First-principles data

formula  symmetry  system  method  result
Al2TaC3  P-3m1, #164  (10-10) biaxial strain, ε = +1%  HSE06  lowest optical-branch frequency at the BZ center (negative for an imaginary mode) -26.93 cm-1
YPd2Ge2  I4/mmm, #139  uniaxially strained by +1% along [100]  vdW-DF-C09  mean atomic volume 18.1 Å3/atom